Computed values

Crystal, Symmetry, System, Method, Remark, Result, experiment
Al3CuY2, "P3m1, No. 156", -, HSE, -, volume 20.7 Å³/atom, -
BiHfAl, "P4/nmm, No. 129", -, HSE, -, energy of formation -0.20 eV/atom, -
InBNP, "P3m1, No. 156", at p = 2.5 GPa, r²SCAN, without LO-TO splitting, top optical phonon 931 cm-1, -
Sn6As5P, "Cm, No. 8", -, HSE, -, calculated band gap 0.55 eV, -
CrMo2NbO6, "R3, No. 146", -, r²SCAN, doubtful, lowest optical phonon at the zone centre (negative if imaginary) 103.9 cm⁻¹, -
Al2BP3, P3m1, -, HSE, -, calculated band gap 1.82 eV, -
WSrCa2O6, "C2/m, No. 12", -, GGA-PBEsol, -, calculated band gap 2.89 eV, -
TiMnTe4, P-3m1, at 0.5 GPa, MS-B86bl, -, net moment 0.51 μB/atom, -
ordered Lu2S2Te0.5Se0.5, "C2/m, No. 12", -, HISS+SOC, -, mean electron mass 0.36 m_e, -
BaSiS3, C2/m, -, DFT-LDA, -, mean electron mass 0.72 m_e, -
Zn2Si, Fm-3m, -, vdW-DF2, -, elastic constant C44 15.21 GPa; Poisson's ratio (Hill average) 0.359; longitudinal speed of sound in a polycrystal 3.642 km/s; transverse speed of sound in a polycrystal 1.706 km/s; elastic Debye temperature 213.2 K, -
AgAuRb2Te2, "C2/m, No. 12", -, PET-OMAD-S (machine-learned potential), -, lowest optical phonon at the zone centre (negative if imaginary) 15.36 cm⁻¹, -
CuZr2Mg, "P4mm, No. 99", -, rSCAN, -, calculated band gap 0.00 eV, -
BSiSbN4, R3, -, r²SCAN, -, mean electron mass 0.63 m_e, -
ordered In0.25Al0.75P0.75Sb0.25, "P3m1, No. 156", -, r2SCAN50, -, calculated band gap 3.11 eV, -
antiperovskite HgMn3N, -, -, DFT-LDA, not the ground state, density of states within about 0.2 eV of the Fermi level 1.133 states/eV per atom; spin polarisation near the Fermi level -15.79 %; largest spin moment on one atom 1.275 μB, -
Mn2BaGe2, "I4/mmm, No. 139", -, optB88-vdW, -, net moment 0.84 μB/atom, -
V3B2, "P4/mbm, No. 127", -, GGA-PBEsol, -, energy of formation -0.78 eV/atom, formation enthalpy = -303.76 kJ/mol (298 K)
BaNiO3, P63mc, +0.8% uniaxial strain along [1-100], HISS+SOC, -, calculated band gap 3.70 eV, -
AlMnIr2, "P4/mmm, No. 123", -, PBEsol+SOC, -, "density of states within about 0.2 eV of the Fermi level 0.656 states/eV per atom; largest spin moment on one atom 3.506 μB; largest orbital moment on one atom, in size 0.052 μB", -
Sr2NiCu, Amm2, -, MACE-MPA-0 (machine-learned potential), -, volume 27.6 Å³/atom, -
Bi3AuPt, "P2_1/m, No. 11", fixed NiAuBi3 cell, r²SCAN, -, density of states within about 0.2 eV of the Fermi level 0.407 states/eV per atom, -
Bi2As3P3S12, Pm, -, HSE06+D3(BJ), doubtful: it includes the strain energy of another functional's geometry, energy of mixing from BiAs3S6 and BiP3S6 in the P21/m structure -0.224 meV/atom, -
ordered In1.5Al1.5NAs2, "P3m1, No. 156", -, MACE-MPA-0 (machine-learned potential), -, volume 21.7 Å³/atom, -